HSE06 on r²SCAN geometries predicts that Si on As's site at the Ga core of the perfect 60° dislocation in GaAs (F-43m) (Burgers vector 1/2⟨110⟩, line along ⟨110⟩, glide plane (111), core structure: glide set, with a 5/7 ring and a single period, one defect per 16.0 Å of line) (remark: the same calculation in r2SCAN missed its lab check in Si; includes the potential of a charged line, which depends on the cell) has a binding energy to the dislocation (positive if they attract, Fermi level 0.17 eV above the valence band) of 0.40 eV and a binding energy to the dislocation (positive if they attract, Fermi level 1.08 eV above the valence band) of 0.40 eV.